amorphous InGaZnO4 of low density (4.75 g/cm³), Ga atom (bonded to 4 O; 3.87 Å from the defect) at interstitial H (charge -1; as H on metal; nearest metals Ga at 1.6 Å, Zn at 2.4 Å, Ga at 3.3 Å, Zn at 3.4 Å and Zn at 3.5 Å); HSE06 on r²SCAN geometries (remark: such values missed their lab check; a learned potential made the glass; usually not the lowest form at this charge); nuclear quadrupole coupling constant C_Q of ⁷¹Ga 17.4 MHz